{"formula": "rock-salt NbC", "xc": "r²SCAN", "D(E_F) [states/eV per atom]": 0.354, "Fermi velocity averaged over the Fermi surface [10⁵ m/s]": 8.479}
{"formula": "Ti", "sg": "Im-3m", "xc": "GGA-PBE", "D(E_F) [states/eV per atom]": 2.199, "Fermi velocity averaged over the Fermi surface [10⁵ m/s]": 2.993}
{"formula": "PdPtCu6", "sg": "Fm-3m", "xc": "r²SCAN", "D(E_F) [states/eV per atom]": 0.371}
{"formula": "orthorhombic WMn", "sg": "Cmmm, #65", "case": "[100], [001] shear strain component = +3.38%", "xc": "DFT-LDA", "D(E_F) [states/eV per atom]": 0.909, "Fermi velocity averaged over the Fermi surface [10⁵ m/s]": 4.376, "spin polarization around the Fermi energy [%]": 39.06, "maximum local spin moment [μB]": 1.286, "strain energy [meV atom⁻¹]": 6.840, "τ [GPa]": 4.861}
{"formula": "orthorhombic ordered TiSi₀.₅Ge₀.₅", "sg": "Pmmm, #47", "case": "at 5 GPa", "xc": "r²SCAN", "remark": "doubtful", "D(E_F) [states/eV per atom]": 0.456}
{"formula": "tetragonal Pb₂BiVO₆", "sg": "P4/mmm, #123", "xc": "GGA-PBEsol", "remark": "not the ground state", "D(E_F) [states/eV per atom]": 0.172, "spin polarization around the Fermi energy [%]": 67.80, "maximum local spin moment [μB]": 0.699}
{"formula": "tetragonal Ca₂ZrNbO₆", "sg": "I4/m, #87", "xc": "r²SCAN", "D(E_F) [states/eV per atom]": 0.272}
{"formula": "trigonal Sn₂Si₃Ge₄C", "sg": "P3m1, #156", "case": "at 2 GPa", "xc": "r²SCAN", "remark": "doubtful: the k-mesh, or the interpolation on it, may be too coarse", "D(E_F) [states/eV per atom]": 0.207}
{"formula": "hexagonal MoReTe₄", "sg": "P6̄m2, #187", "case": "at 2 GPa", "xc": "DFT-LDA", "D(E_F) [states/eV per atom]": 0.665, "spin polarization around the Fermi energy [%]": 15.54, "maximum local spin moment [μB]": 0.389}
{"formula": "CoAg", "sg": "Pm-3m", "xc": "DFT-LDA", "D(E_F) [states/eV per atom]": 1.079, "Fermi velocity averaged over the Fermi surface [10⁵ m/s]": 3.196, "spin polarization around the Fermi energy [%]": -74.22, "maximum local spin moment [μB]": 1.779}
{"formula": "monoclinic CoNiGeSi", "sg": "P2₁, #4", "case": "(100) plane strained biaxially by -1%", "xc": "DFT-LDA", "D(E_F) [states/eV per atom]": 0.444, "strain energy [meV atom⁻¹]": 2.175, "mean in-plane normal stress in the tension-positive convention [GPa]": -3.114}
{"formula": "trigonal NiZnSn₂", "sg": "P3̄m1, #164", "case": "(0001) plane strained biaxially by -2%", "xc": "DFT-LDA", "D(E_F) [states/eV per atom]": 0.369, "Fermi velocity averaged over the Fermi surface [10⁵ m/s]": 9.220, "mean in-plane normal stress in the tension-positive convention [GPa]": -4.533}
{"formula": "TiMoS₂Se₂", "case": "free-standing 2D crystal", "xc": "GGA-PBEsol", "remark": "doubtful", "D(E_F) [states/eV per atom]": 0.522}
{"formula": "monoclinic AgCuAl₂", "sg": "P2/m, #10", "xc": "rev-vdW-DF2", "D(E_F) [states/eV per atom]": 0.317, "Fermi velocity averaged over the Fermi surface [10⁵ m/s]": 9.170}
{"formula": "orthorhombic VW", "sg": "Cmmm, #65", "case": "(001) plane strained biaxially by -1%", "xc": "r²SCAN", "D(E_F) [states/eV per atom]": 0.890, "Fermi velocity averaged over the Fermi surface [10⁵ m/s]": 5.092}
{"formula": "orthorhombic CuCoPtNi", "sg": "Pmmm, #47", "case": "(100) plane strained biaxially by +1.5%", "xc": "r²SCAN", "D(E_F) [states/eV per atom]": 0.578, "Fermi velocity averaged over the Fermi surface [10⁵ m/s]": 4.760, "spin polarization around the Fermi energy [%]": -58.52, "maximum local spin moment [μB]": 2.144}